DFT results

[r2SCAN, intrinsic part, bands filled at 300 K] TiTaN [P3m1]: r²SCAN intrinsic SHC for a spin current polarized along its flow direction = 159 ħ/e S/cm, spin-Hall conductivity (SHC) at the r²SCAN level = -412 ħ/e S/cm
[r2SCAN+rVV10, with independent particles] Y2SiP [Cmcm]: film extinction coefficient at 193 nm = 2.00, film n at 193 nm = 1.71
[DFT (r2SCAN)] triclinic BaAs8 [P-1], (101) surface: workfunction = 3.51 eV
[DFT (r2SCAN)] tetragonal Cu2PSe4 [I-42m]: net transport spin polarization along the majority-spin direction = 0.00 %, smallest unscreened plasma frequency for any polarisation direction = 2.18 eV, free-carrier plasma frequency along the direction where it is highest = 2.39 eV, ρλ = 21.2 10⁻¹⁶ Ω m², ρλ figure of merit along the optimum axis = 20.2 10⁻¹⁶ Ω m², (ρλ)_max (worst axis) = 23.6 10⁻¹⁶ Ω m²
[r2SCAN, from the Fermi surface] rhombohedral Mo6CsSe7 [R-3]: average plasma frequency = 0.88 eV
[DFT (r2SCAN)] orthorhombic Mn2PrSr3O8 [Amm2]: bulk modulus = 145 GPa
[r2SCAN+rVV10] Sc4In2O9 [P-3c1]: atomic volume = 12.0 Å³/atom
[DFT (r2SCAN)] rhombohedral BiErO3 [R3c]: shear modulus = 29 GPa, E = 75 GPa
[G₀W₀@r2SCAN] orthorhombic Hf2MgN3 [Immm]: inelastic lifetime τ of 2 eV electrons in the G0W0 approximation = 4.9 fs, G₀W₀ IMFP for 2 eV electrons = 3.6 nm, G₀W₀ IMFP for 5 eV electrons = 1.0 nm, hot-hole lifetime at 2 eV (G0W0) = 5.0 fs, hole λ_inel (2 eV, G₀W₀) = 2.3 nm
[a device simulation on DFT inputs] rhombohedral Mg3TeO6 [R-3], wavelength: 213, thickness: 1200, diameter: 40, bias: 3, gap: HSE06, bands: semilocal, electron mobility: 36 (remark: with an input set by hand): μe in the photodiode = 36.0 cm2/V·s
[DFT (r2SCAN)] MnAu4 [I4/m]: absorption length at 30.4 nm (TDDFT) = 9.6 nm, absorption length at 58.4 nm (TDDFT) = 5.3 nm, TD-DFT reflectivity R at λ = 30.4 nm = 2.11 %, TD-DFT reflectivity R at λ = 58.4 nm = 16.1 %
[r2SCAN+U] Na2MnTeO6 [R3]: bulk modulus = 91 GPa
[hybrid DFT (HSE06)] monoclinic LaAsP4 [P21/m]: calculated direct band gap = 1.42 eV
[DFT (r2SCAN)] tetragonal Ga2BiS4 [P4/nnc]: static k value = 14.6
[HSEsol] hexagonal perovskite Nb4Ba5O15: magnetic moment = 0.00 μ_B/atom
[hybrid DFT (HSE06)] rhombohedral InBiTe2 [R-3m] (remark: without spin-orbit coupling): calculated Eg = 0.00 eV